distrontium copper trioxide (Sr2CuO3) (Immm, No. 71), -1% isotropic strain within the (010) plane | PET-OMAD-S (machine-learned potential) | energy relative to the unstrained cell: 1.794 meV/atom | mean in-plane stress, positive in tension: -2.042 GPa
3R-tungsten(IV) sulfide (R3m, No. 160), under biaxial strain of +4.5% in the (0001) plane, other dimensions fixed | rev-vdW-DF2 | energy relative to the unstrained cell: 60.66 meV/atom | mean in-plane stress, positive in tension: 11.17 GPa
ordered Ge0.25Si0.75 (R-3, No. 148), under biaxial strain of +1% in the (0001) plane, other dimensions fixed | Tersoff (force field) | energy relative to the unstrained cell: 2.359 meV/atom | mean in-plane stress, positive in tension: 1.947 GPa
InGeGaTe3 (I4mm, No. 107), +1% isotropic strain within the (100) plane | r²SCAN | energy relative to the unstrained cell: 0.989 meV/atom | mean in-plane stress, positive in tension: 0.604 GPa